First-principles data

At the r2SCAN + spin-orbit coupling level, MgBeSi2P4 (space group I-4) shows a valence-band split-off energy of 0.056 eV, a valence-band spin splitting Δ_v of 0.00 meV and a spin splitting Δ_CB of 0.00 meV.
At the r2SCAN + spin-orbit coupling level, Be2 Cu1 Ga1 Te4 (space group I-42m) shows a valence-band split-off energy of 0.63 eV, a valence-band spin splitting Δ_v of 0.00 meV, a spin splitting Δ_CB of 0.00 meV and a conduction band spin splitting parameter α_c of 0.07 eV Å.
At the r2SCAN + spin-orbit coupling level, Ac3 Li1 O9 Ti2 (space group P-3m1) shows a valence-band split-off energy of 0.21 eV, a valence-band spin splitting Δ_v of 0.00 meV, an α (VB spin splitting) of 0.00 eV Å, a spin splitting Δ_CB of 0.00 meV and a conduction band spin splitting parameter α_c of 0.00 eV Å.
At the r2SCAN + spin-orbit coupling level, Rh1 Sn1 Ta1 (space group F-43m) shows a valence-band split-off energy of 0.078 eV, a valence-band spin splitting Δ_v of 0.00 meV and a spin splitting Δ_CB of 0.00 meV.